DFT results

Q: What does GGA-PBEsol give for a (110)-oriented slab of InTe (around 11 angstroms thick, outermost indium swapped out for germanium)?
A: The vacuum work function is 4.5 eV.